Computed values

formula; space group; case; method; result
2H-WS2; P63/mmc; +1% uniaxial strain along [1-100]; MACE-MPA-0+D3(BJ) (machine-learned potential); "strain energy per atom 1.373 meV/atom; uniaxial stress σ (positive in tension) 2.433 GPa"
K2Bi2O5; P1, triclinic; -; PBEsol; "c-axis lattice parameter 6.332 Å; average distance from K to its 6 nearest neighbors 2.852 Å"